{"formula": "GaAl2P3", "sg": "I-4m2", "xc": "PET-OMAD-S (machine-learned potential)", "energy relative to the C222 order [meV/atom]": -0.741}
{"formula": "Ga2AlP3", "sg": "C2221", "xc": "optB88-vdW", "remark": "doubtful: it includes the strain energy of another functional's geometry", "energy relative to the C222 order [meV/atom]": -0.035}